Simulation summary

Compound & Symmetry & Case & Functional & Remark & Result & measured \\
\hline
AgAuTeS3 & P21/m & - & r2SCAN & - & real part of the dielectric constant at a wavelength of 633 nm 12; ε2 at 633 nm 7.8 & - \\
YMnCoGe2 & I-4m2 & - & r2SCAN & - & shear modulus 70.6 GPa; E-modulus 172 GPa; Poisson ratio 0.22; theoretical density 6.89 g/cc; B 100 GPa; Ranganathan–Ostoja-Starzewski anisotropy index 0.08 & - \\
ScRh2Ir & Cmmm & - & r2SCAN & - & electron occupation of the 3d subshell per scandium atom 1.9; EF-referenced center of mass of the occupied Sc 3d partial DOS -2.89 eV; electron occupation of the 4d subshell per rhodium atom 8.3; EF-referenced center of mass of the occupied Rh 4d partial DOS -2.84 eV; electron occupation of the 5d subshell per iridium atom 7.9; EF-referenced center of mass of the occupied Ir 5d partial DOS -3.14 eV & - \\
1T-niobium diselenide & - & - & r²SCAN+rVV10 & - & reflectivity (450 nm) 23 %; reflectivity (550 nm) 30 %; reflectivity (633 nm) 42 %; reflectivity (650 nm) 44 % & - \\
MoO(PO4) & P4/n & - & HSE06 & - & size of the largest magnetic moment inside any molybdenum atomic sphere 0.42 μ_B & - \\
Na3LiTi2Se6 & C2/m & - & r²SCAN shifted to the HSE06 gap & - & n(589 nm) at 3° from the a axis 2.63; refractive index along the b axis at 589 nm 2.76; refractive index n for 589 nm light polarised almost normal to the a–b plane 3.32 & - \\
X2-Er2SiO5 & C2/c & - & r2SCAN & - & elastic stiffness C44 63.9 GPa; elastic stiffness C55 85.0 GPa; elastic stiffness C66 53.9 GPa; elastic stiffness C15 -14.3 GPa; elastic stiffness C25 -3.4 GPa; elastic stiffness C35 25.7 GPa & - \\
MgHf2Ti3N6 & C2/m & - & r2SCAN & - & unsigned quadrupole coupling constant (QCC) of Hf 80.9 MHz; Hf NQR frequency ν_NQR (highest line) 16.6 MHz & - \\
NaSeO2Br & P21/m & - & r2SCAN & - & splitting of the top two valence bands 0.09 eV & - \\
ZrZn5 & Cmmm & - & r2SCAN & - & elastic stiffness C44 49.2 GPa; elastic stiffness C55 53.7 GPa; elastic stiffness C66 74.6 GPa & - \\
Zn3InSb3 & R-3 & - & r²SCAN+rVV10 & - & unscreened intraband plasma energy 3.61 eV; lowest principal unscreened plasma frequency 2.82 eV; lowest plasmon excitation energy 13.67 eV; absorptance averaged over the solar spectrum in the opaque limit 46 %; visible transmittance T_vis at a film thickness of 10 nm 22 %; hyperbolic window width 0.00 eV & - \\
BaFe2Se3 & Pm & - & r²SCAN+rVV10 & - & bulk/shear modulus ratio 2.28; longitudinal wave velocity 3.34 km/s; transverse elastic wave velocity vt 1.76 km/s; vm 1.97 km/s; ΘD 201 K; minimum phonon thermal conductivity 0.45 W m-1 K-1 & BaFe2Se3 (Pnma): Debye temperature 435 K (powder, from Debye-model fit to temperature dependence of 57Fe centre shift, Mössbauer centre shift) \\
ordered Rb3AuBr1.5Cl0.5 & C2/m & - & r²SCAN+rVV10 & - & ΔE_hull 45 meV/atom; cohesive energy per atom 2.94 eV/atom; theoretical density 4.16 g/cc; E_form (SOC) -1.390 eV/atom & - \\
Zr2Pd2GaBi & I-42d & - & r²SCAN shifted to the HSE06 gap & - & computed energy difference ΔE (absorption onset minus band gap) 0.35 eV; direct-transition absorption onset at α = 10 × 10⁴ cm⁻¹ 1.45 eV; direct absorption coefficient at 589 nm 45 per μm; limiting efficiency of a 0.5-micrometre-thick solar cell based on the direct absorption spectrum 16.5 % & - \\
AgGa & Pmmn & - & r2SCAN & - & DOS at EF 0.25 per eV per atom & - \\
LaRuGa & Pnma & - & r2SCAN & - & unscreened intraband plasma energy 3.56 eV; lowest principal unscreened plasma frequency 2.86 eV; lowest plasmon excitation energy 13.67 eV; Q_LSP (−ε′/ε″) at 633 nm 0.15; absorptance averaged over the solar spectrum in the opaque limit 38 %; visible transmittance T_vis at a film thickness of 10 nm 20 % & - \\
ilmenite-type CuVO3 & R-3 & - & r2SCAN & - & me* (∥ ab) 2.0 m_e; electron effective mass along c 5.7 m_e & - \\
HfZr2Au & P4/mmm & - & r2SCAN & metallic, and in good metals electrons carry most of the heat & bulk/shear modulus ratio 2.31; longitudinal wave velocity 4.16 km/s; transverse elastic wave velocity vt 2.18 km/s; vm 2.44 km/s; ΘD 262 K; minimum phonon thermal conductivity 0.62 W m-1 K-1 & - \\
TiRh2Pt & P4/mmm & - & r2SCAN & - & DOS at EF 0.52 per eV per atom & - \\
TlTcH2Br8 & C2/m & - & r²SCAN+rVV10 & - & formation energy per atom -0.5 eV/atom & - \\
Ac3Ga2RhO9 & P-3m1 & - & r2SCAN & - & formation energy per atom -2.8 eV/atom & - \\
TlAsS2O8 & R-3 & - & r2SCAN & - & average QTAIM atomic volume of Tl 30.4 Å3; average QTAIM atomic volume of As 11.3 Å3; average QTAIM atomic volume of S 3.6 Å3; average QTAIM atomic volume of O 15.4 Å3 & - \\
VCoPd6 & P4/mmm & - & r2SCAN & - & PDOS(EF) of vanadium 3d orbitals per eV per atom of V 1.33; PDOS(EF) of cobalt 3d orbitals per eV per atom of Co 1.28; PDOS(EF) of palladium 4d orbitals per eV per atom of Pd 0.81 & - \\
K2AlF5 & P4/mmm & - & r2SCAN & - & n-type DOS effective mass 0.65 m_e; conduction band effective density of states Nc at 300 K 1.3e+19 cm⁻³; CB1–CB2 separation 2.76 eV; hole effective mass 8.2 m_e; density of states effective mass of holes 9.6 m_e; NV (300 K) 7.5e+20 cm⁻³ & - \\
TlRe3S4Cl2 & P-1 & - & r²SCAN+rVV10 & - & elastic stiffness C11 121 GPa; elastic stiffness C12 11.5 GPa; elastic stiffness C13 10.8 GPa; elastic stiffness C22 37.4 GPa; elastic stiffness C23 13.8 GPa; elastic stiffness C33 35.7 GPa & - \\
Rb2ThI4Cl2 & C2/m & - & r²SCAN+rVV10 & - & electron effective mass 2.00 m_e & - \\
ZrNAt & Pmmn & - & HSE06 & - & computed Eg (direct) 1.55 eV; computed E_gap with SO coupling 0.95 eV; computed spin-orbit-corrected direct band-gap energy 0.95 eV & - \\
La3SbTe2 & Immm & - & r²SCAN+rVV10 & - & shear modulus 30.4 GPa; E-modulus 77.9 GPa; Poisson ratio 0.28; theoretical density 6.44 g/cc; B 59.2 GPa; Ranganathan–Ostoja-Starzewski anisotropy index 2.8 & - \\
Sr8AsP3Cl4 & R-3m & - & HSE06 & - & computed band gap 2.1 eV & - \\
In2TaNb2S6 & R32 & - & r²SCAN+rVV10 & - & mean interband ε″ (800–2500 nm) 3.5 & - \\
Y5Rh4Sn & P4/mmm & 119Sn Mössbauer spectrum & r2SCAN & - & tin isomer shift referenced to SnO2 or CaSnO3 2.07 mm/s; nuclear quadrupole splitting of Sn 1.62 mm/s; electric field gradient Vzz at Sn -19.6 ×10²¹ V/m²; EFG asymmetry parameter η at the Sn site 0.00 & - \\
Cs2CuCrSe4 & Fddd & - & r²SCAN+rVV10 & - & average QTAIM atomic volume of Cs 37.8 Å3; average QTAIM atomic volume of Cu 14.4 Å3; average QTAIM atomic volume of Cr 11.2 Å3; average QTAIM atomic volume of Se 37.1 Å3 & - \\